DFT results

| compound | symmetry | method | ρ [g/cm³] | energy relative to competing phases [meV per atom] |
|---|---|---|---|---|
| NbMoO5Cl | Pm | r2SCAN+D4 | 3.97 | 44 |